Within r2SCAN meta-GGA, the (100) face of Zr$_{6}$GeSi [P-4] is found to have a surface energy of 1.85 J/m².

Within r2SCAN+U, SrCaCrF$_{7}$ [Pnma] is found to have a volume of 14.3 Å³ per atom.

Within r2SCAN meta-GGA, the (100) surface of FeCo2Si3 [P212121] is found to have a surface energy of 2.03 J/m².

Within r2SCAN meta-GGA, the (101) surface of Pt3Al [I4/mcm] is found to have an adsorption energy of whole H2O in r2SCAN of -0.62 eV.